pyrrole adsorbed on amorphous SiO2 with 4.1 OH per nm², coverage 0.69 per nm², intact by rev-vdW-DF2//r2SCAN+rVV10 (remark: the same calculation in r2SCAN+rVV10 missed its lab check; one small patch, and a learned potential made the glass; the surface is metastable, as it has a lower form) → adsorption energy E_ads (negative = exothermic) -0.73 eV